First-principles data

## zinc-blende ZnS (F4̄3m), carbon interstitial defect
DD-RSH-CAM results
distance from the C atom to its nearest neighbour, S (charge +4): 1.70 Å
distance from the C atom to its nearest neighbour, S (charge +3): 1.74 Å
distance from the C atom to its nearest neighbour, S (charge +2): 1.69 Å
distance from the C atom to its nearest neighbour, S (charge +1): 1.58 Å
distance from the C atom to its nearest neighbour, S (charge 0): 1.65 Å
distance from the C atom to its nearest neighbour, S (charge -1): 1.70 Å